Computed values

SnS$_2$ (tin disulfide) in I-42d, (110) surface, 10.9 Å film by PBE -> mean nearest-neighbour (NN) spacing 2.376 Å, geometric slab thickness excluding atomic radii 10.56 Å, minimum atomic pair distance r$_{min}$ 2.228 Å
ordered Ta$_{0.25}$Nb$_{0.75}$O$_2$ (010) in Cmmm, 10.4 Å film by r2SCAN -> mean nearest-neighbour (NN) spacing 1.960 Å, geometric slab thickness excluding atomic radii 9.509 Å, minimum atomic pair distance r$_{min}$ 1.846 Å
HfZrTi$_2$O$_8$ (100) in I-4m2, 10.2 Å film by PBE -> mean nearest-neighbour (NN) spacing 1.866 Å, geometric slab thickness excluding atomic radii 9.186 Å, minimum atomic pair distance r$_{min}$ 1.786 Å
C49 titanium disilicide (001) in Cmcm, 3.6 Å film by r2SCAN -> mean nearest-neighbour (NN) spacing 2.435 Å, geometric slab thickness excluding atomic radii 2.022 Å, minimum atomic pair distance r$_{min}$ 2.342 Å
rock-salt potassium chloride (110) in Fm-3m, 15.8 Å film by PBE -> mean nearest-neighbour (NN) spacing 3.126 Å, geometric slab thickness excluding atomic radii 13.46 Å, minimum atomic pair distance r$_{min}$ 3.074 Å
LiInTe$_2$ (lithium indium telluride) in P3m1, (11-20) surface, 4.5 Å film by PBEsol -> mean nearest-neighbour (NN) spacing 2.681 Å, geometric slab thickness excluding atomic radii 3.181 Å, minimum atomic pair distance r$_{min}$ 2.647 Å
ordered NiSe$_{0.5}$Te$_{0.5}$ in P4mm, atomically thin sheet, 3 layers by PBE+D3(BJ) -> mean nearest-neighbour (NN) spacing 2.398 Å, geometric thickness (center to center of the outermost atoms) 14.27 Å, average spacing between neighboring layers 5.499 Å
SnGe, (100) film, about 11 Å thick, with Si for the outermost Sn by PBEsol -> mean nearest-neighbour (NN) spacing 2.653 Å, geometric thickness (center to center of the outermost atoms) 7.739 Å, nearest-neighbour separation between a substitutional atom and the host film 2.459 Å
CdHgTe2 in Pmc21, (110) surface, 8.0 Å film by r2SCAN -> mean nearest-neighbour (NN) spacing 2.770 Å, geometric slab thickness excluding atomic radii 5.897 Å, minimum atomic pair distance r$_{min}$ 2.720 Å
LiCuS in P63/mmc, (11-20) surface, 9.7 Å film by r2SCAN -> mean nearest-neighbour (NN) spacing 2.293 Å, geometric slab thickness excluding atomic radii 8.468 Å, minimum atomic pair distance r$_{min}$ 2.137 Å
TaNbAsP (010) in Imm2, 6.9 Å film by PBE -> mean nearest-neighbour (NN) spacing 2.519 Å, geometric slab thickness excluding atomic radii 5.634 Å, minimum atomic pair distance r$_{min}$ 2.486 Å
LiAuAsCl (010) in Pmmn, 14.3 Å film by PBEsol -> mean nearest-neighbour (NN) spacing 2.463 Å, geometric slab thickness excluding atomic radii 12.44 Å, minimum atomic pair distance r$_{min}$ 2.416 Å
wurtzite gallium antimonide (11-20) in P6$_3$mc, 6.5 Å film by PBEsol -> mean nearest-neighbour (NN) spacing 2.636 Å, geometric slab thickness excluding atomic radii 4.795 Å, minimum atomic pair distance r$_{min}$ 2.619 Å
MgCdZnO3 in P3m1, (11-20) surface, 7.8 Å film by PBE -> mean nearest-neighbour (NN) spacing 1.954 Å, geometric slab thickness excluding atomic radii 8.477 Å, minimum atomic pair distance r$_{min}$ 1.769 Å
Ni$_2$AlSb (100) in Pmn2$_1$, 7.7 Å film by PBE -> mean nearest-neighbour (NN) spacing 2.458 Å, geometric slab thickness excluding atomic radii 6.259 Å, minimum atomic pair distance r$_{min}$ 2.406 Å
ordered Hf$_{0.5}$Ti$_{0.5}$C (110) in P4/mmm, 8.9 Å film by PBEsol -> mean nearest-neighbour (NN) spacing 2.176 Å, geometric slab thickness excluding atomic radii 6.825 Å, minimum atomic pair distance r$_{min}$ 2.075 Å
GeSi$_2$N$_4$ (010) in P2$_1$/m, 6.0 Å film by PBEsol -> mean nearest-neighbour (NN) spacing 1.692 Å, geometric slab thickness excluding atomic radii 4.950 Å, minimum atomic pair distance r$_{min}$ 1.614 Å
SnGeN2 in Ima2, (010) surface, 11.7 Å film by PBE -> mean nearest-neighbour (NN) spacing 1.941 Å, geometric slab thickness excluding atomic radii 9.852 Å, minimum atomic pair distance r$_{min}$ 1.747 Å
Sn$_2$Si$_3$C$_2$Ge$_3$ (11-20) in R3m, 5.6 Å film by LDA -> mean nearest-neighbour (NN) spacing 2.125 Å, geometric slab thickness excluding atomic radii 4.914 Å, minimum atomic pair distance r$_{min}$ 1.514 Å
C11b FeAl$_2$ (101), 14.0 Å film by PBEsol (remark: doubtful) -> mean nearest-neighbour (NN) spacing 2.436 Å, geometric slab thickness excluding atomic radii 13.07 Å, minimum atomic pair distance r$_{min}$ 2.396 Å
MgPbSeTe (11-20) in R3m, 4.3 Å film by r2SCAN -> mean nearest-neighbour (NN) spacing 2.680 Å, geometric slab thickness excluding atomic radii 2.525 Å, minimum atomic pair distance r$_{min}$ 2.559 Å
rutile-type silica (100), 4.2 Å film by PBEsol -> mean nearest-neighbour (NN) spacing 1.706 Å, geometric slab thickness excluding atomic radii 3.871 Å, minimum atomic pair distance r$_{min}$ 1.700 Å
Pt$_3$Au (001) in C2/c, 4.6 Å film by PBEsol -> mean nearest-neighbour (NN) spacing 2.718 Å, geometric slab thickness excluding atomic radii 2.676 Å, minimum atomic pair distance r$_{min}$ 2.697 Å
TaMoC$_2$ (11-20) in P-6m2, 7.4 Å film by PBEsol -> mean nearest-neighbour (NN) spacing 2.101 Å, geometric slab thickness excluding atomic radii 5.769 Å, minimum atomic pair distance r$_{min}$ 1.996 Å